First-principles data

Within r2SCAN meta-GGA, a Si dangling bond with two Si back bonds and one O back bond near the Si(001)/SiO2 interface after Cl addition (1.3 Å into the Si from interface 1) (remark: one site in one model; the site was built around H, so may be tight; a lower structure may be missing; not checked against measurements) is found to have an energy of passivation with Cl2 molecules as the source or sink of atoms (EF midway between the Si VBM and CBM, negative if exothermic) of -3.11 eV and a passivation energy with HCl, releasing 1/2 H2 (negative if exothermic, Fermi level at Si midgap) of -2.14 eV.
the reaction in water with H2O2 and W(O)2(OH)(NHW(O)2(OH)) as reactants and W(O)2(OH)(NH2) and W(O)2(OH)(OOH) as products (undissociated molecules at 1 mol/L in pure water, no explicit solvent) was studied in LC-ωPBE-D3(BJ)/SMD//B3LYP-D4 (remark: checked against only a few measurements), where its Gibbs free energy change for the reaction at 25 °C equals -29.9 kJ/mol.
Within r²SCAN+rVV10//rev-vdW-DF2, the reaction Rh(PF3)* → Rh* + PF3* on Al/Rh-terminated RhAl(110) precovered with 7.9 P per nm² (1.01 nm² cell) (remark: the same calculation in rev-vdW-DF2 missed its lab check on clean surfaces' barriers; the surface itself rearranges; the layer rearranges into a lower form than its reference; the layer has a lower arrangement that the search missed; counts from the reactant's rearranged layer; the top may be too high, as its layer is in a higher form than the reactant's; the search may have missed a lower arrangement of the layer; the barrier may be too low, as DFT didn't follow the whole path) is found to have an Ea from the adsorbed reactant of 1.08 eV.
the reaction Ru(PhEt)(chd)* → Ru(cyclo[CH2CHCHCHCHCH])(PhEt)* + H* on Ru(10-15) precovered with 5.9 CO per nm² (1.69 nm² cell, PhEt: ethylbenzene, chd: 1,3-cyclohexadiene) was studied in harmonic transition-state theory on optB88-vdW//rev-vdW-DF2 (remark: the same calculation in rev-vdW-DF2 missed its lab check on clean surfaces' barriers; a bond is so stretched that an adsorbate may be little more than its pieces; an adsorbate's ring lies on the surface, and has nearly left its metal; may be too fast, as any rise to the separated fragments isn't counted), where its log10 k_fwd (s⁻¹) at 200 °C equals 7.9, its log10 k_fwd (s⁻¹) at 300 °C equals 8.7 and its log10 k_fwd (s⁻¹) at 400 °C equals 9.3.
Ru at an interstitial site in sapphire (Al2O3) (charge 0, spin 1, about S6 symmetry, nucleus: Al with 6 O at 1.85 to 2.01 Å, 2.81 Å from the atom with the most spin, mean of 6 alike) was studied in r²SCAN on HSE06 geometries (remark: the ground state is unsure), where its quadrupole coupling constant CQ(²⁷Al) equals -1.82 MHz and its Voronoi atomic spin population ρ equals -0.002 electrons.
the intermediate in the aqueous cleavage of the Si-O bond of Si(OH)2F-OH by H2PO4⁻ (3 further explicit waters, etchant at 1 mol/L, associative path; at this point: adduct) was studied in B3LYP-D4/C-PCM, where its Si–O(leaving group) distance equals 1.687 Å.
Within RPBE, Zn cluster with 2 atoms on Al(111) (unreacted with the surface) (remark: the same calculation in r2SCAN+rVV10 missed its lab check) is found to have a ΔE(upright or heaped − flat-lying) of 0.36 eV.
Ta on Si's site in NbSi2 in P6222 was studied in r2SCAN meta-GGA (remark: not checked against measurements), where its dissolution energy of Ta with elemental bulk Ta and Si as reference states equals 1.98 eV.
Within HSE06 hybrid DFT, a Re-for-Ga substitution in α-GaN (charge +1, spin 1/2, about Cs symmetry, nucleus: Ga with 4 N at 1.93 to 1.98 Å, 3.25 Å from the atom with the most spin, mean of 2 alike) is found to have a ⁶⁹Ga nuclear quadrupole coupling eQV_zz/h of 15.5 MHz, an electric field gradient asymmetry parameter of 0.24 and a Voronoi atomic spin population ρ of 0.001 electrons.
the gas-phase oxidative addition Co(CO)3 + HBr → CoHBr(CO)3 was studied in ωB97X-D3(BJ), where its Hirshfeld charge of Co in the first reactant equals 0.06 e, its length of the reacting Br–H bond in the second reactant equals 1.42 Å, its second-reactant Mayer bond order for the Br–H bond that undergoes reaction equals 0.99 and its bromine partial charge in reactant 2 (Hirshfeld scheme) equals -0.10 e.
the reaction MoF6* → MoF5* + F* on Si-terminated tetragonal MoSi2(112) precovered with 6.5 Cl per nm² (1.24 nm² cell) was studied in harmonic transition-state theory on rev-vdW-DF2 (remark: this method missed its lab check on clean surfaces' barriers; the surface itself rearranges; the layer rearranges into a higher form than its reference, and a lower one may exist; may include a further rebuilding of the surface; any barrier to entering the layer is left out; may be too fast, as any rise to the separated fragments isn't counted), where its log10 of the reactive uptake coefficient at 300 °C, excluding site blocking by the layer equals 0.0.
the barium fluoride BaF2 in Fm-3m, No. 225 (fluorite-type structure, in tension along [110], other stresses relaxed) was studied in DFT (PBEsol) (remark: not checked against measurements; in r2SCAN an instability sets in before the peak), where its engineering strain at the peak of the tensile stress–strain curve equals 25 %.